First-principles data

Crystal & Case & Method & Remark & Bader charge of Cu (ground state) [e] & Bader charge of Cu (with the core hole, counting its charge) [e] & Range of the initial-state Cu 2p3/2 shifts over the like atoms (highest less lowest) [eV] \\
\hline
pristine copper (111) substrate & surface Cu atom (bonded to 9 Cu, and to C of the adsorbate; 0.1 Å above the adsorbate-free surface's top heavy atom; one of 3 alike) beside the adsorbed product of the step Mo(CO)6 → Mo(CO)5* + CO*, coverage = 1.14/nm2 & r2SCAN on r2SCAN+rVV10 geometries & the product may have lower forms & 0.10 & 0.57 & 0.06 \\